DFT results

Q: What does r2SCAN+U give for K2BaMnV2O8 in #164 (remark: the magnetic order is undecided)?
A: The maximum magnetic moment on an individual atom is 4.23 μ_B, the magnetic polarization J is 0.28 T and the FM stabilisation energy against the most favourable competing order is 0.0 meV per magnetic atom.